Calculations on Zn substituting for Ga in LaRhGa in P4/nmm (1 in 8) with PET-OMAD-S (machine-learned potential) yield a substitution energy of 0.67 eV.
Calculations on a Pt_Pd center (4-fold site) in Ba2YPd3Sb4 in C222 (1 out of 9) with HSE06 (remark: doubtful: it includes the strain energy of another functional's geometry) yield a substitution energy of 0.12 eV.
With LAK, we obtain for B substituting for Ge in orthorhombic ZnGeN2 in Pna21 (1 in 8) (remark: doubtful: it includes the strain energy of another functional's geometry) a substitution energy of 1.42 eV.
Calculations on a Sc_Zn center in kesterite copper zinc germanium sulfide in I-4 (1 out of 5) with LDA (remark: doubtful: it includes the strain energy of another functional's geometry) yield a substitution energy of -1.26 eV.
With LDA, we obtain for a Mo_Ti center in alpha2-trititanium aluminide (1 out of 18) (remark: doubtful: it includes the strain energy of another functional's geometry) a substitution energy of 0.16 eV.
Calculations on Ag substituting for Mg (6-fold site) in CaMg4Rh in Pmma (1 in 16) with LDA yield a substitution energy of 0.01 eV.
With rev-vdW-DF2, we obtain for a Bi_Te center (site 3 of 3) in 1T'-tantalum ditelluride in C2/m (1 out of 18) (remark: doubtful: it includes the strain energy of another functional's geometry) a substitution energy of 1.18 eV.
With rev-vdW-DF2, we obtain for a Ge_Ga center in AgGaP2Se6 in P-31c (1 out of 4) a substitution energy of 0.87 eV.
With PBEsol, we obtain for a N_O center (next to 2 Ti) in Ba3Ti2PbO9 in P-3m1 (1 out of 18) a substitution energy of 5.09 eV.
Calculations on In substituting for Ga (site 1 of 3) in Ga3Al4P6As in Cm (1 in 9) with r2SCAN yield a substitution energy of 0.38 eV.
With r2SCAN+rVV10, we obtain for B substituting for C in Fe2CoGaC in P2/m (1 in 6) (remark: doubtful: it includes the strain energy of another functional's geometry) a substitution energy of 0.04 eV.
Calculations on a C_N center in Ba4N2FBr in R-3m (1 out of 8) with MACE-MPA-0 (machine-learned potential) yield a substitution energy of 2.91 eV.